With r2SCAN+rVV10, we obtain for MgCdS2 (R3m) a calculated band gap Eg of 2.4 eV.
With r²SCAN, we obtain for SnTaSe₄ (No. 164) (remark: doubtful: it includes the strain energy of another functional's geometry) an enthalpy of formation of -0.6 eV atom⁻¹.